Simulation summary

Calculations on orthorhombic CsPbBr3 (Pnma) (uniaxially strained by +1% along [001]) with DFT-r2SCAN yield a computed minimum direct band gap of 3.409 eV. With r2SCANh+SOC, we obtain for Ag3LaGa2O6 (C2/m) a computed minimum direct band gap of 2.129 eV. Calculations on MgInAlSe4 (I-4) with DFT-HSE06 yield a computed minimum direct band gap of 2.893 eV. Calculations on Sr6N2BiAs (Fm-3m) with DFT-HSE06 yield a computed minimum direct band gap of 1.094 eV. Calculations on C7H4BrNS (P2_1) (P = 3 GPa) with evGW0@r2SCAN yield a computed minimum direct band gap of 4.237 eV. With PBE0, we obtain for CO2 (P42/mnm) (at 2 GPa) a computed minimum direct band gap of 10.41 eV. Calculations on Zr2Hf2PtSe10 (P3m1) (+1.5% strain along [11-20], no Poisson relaxation) with rev-vdW-DF2 (remark: doubtful: the gap is so narrow that the bands may be crossed or inverted) yield a computed minimum direct band gap of 0.703 eV. Calculations on K2CdTiO4 (I-4) with DFT-HSE06 (remark: doubtful: it relaxed to a cell whose proportions differ from the given one's by over 8%) yield a computed minimum direct band gap of 4.822 eV and a reciprocal of the direction-averaged inverse hole effective mass of 4.724 mₑ.